Calculated properties

crystal, space group, functional, remark, mixing energy relative to ZrN and ZrC in the Fm-3m structure [meV/atom]
Zr3CN2, Immm, rev-vdW-DF2, doubtful: it includes the strain energy of another functional's geometry, -42.21
Zr3C2N, No. 71, LAK, doubtful: it includes the strain energy of another functional's geometry, -67.57
Zr4C3N, Pm-3m, rev-vdW-DF2, -, -37.96